| crystal | space group | case | functional | result |
|---|---|---|---|---|
| W7Mo | C2/m | -1.2% biaxial strain in the (001) plane | r2SCAN meta-GGA | average volume per atom 15.7 Å3/atom |
| AuGa₃ | P6₃/mmc | - | PBE+D4 | theoretical band-gap energy 0.00 eV |